Simulation summary

Task: estimate the HSE06 on HSE06+D3(BJ) geometries result for an added F atom (bonded to 1 S at 1.57 Å; 0.2 Å into the monolayer MoS2 from the interface) at an S vacancy with added 2 F (charge +2; 1.2 Å into the monolayer MoS2 from the interface) in a stack of a-SiO₂ on monolayer MoS₂ (remark: one small model of the interface).
Answer: net charge on F from ground-state IAO population analysis -0.40 e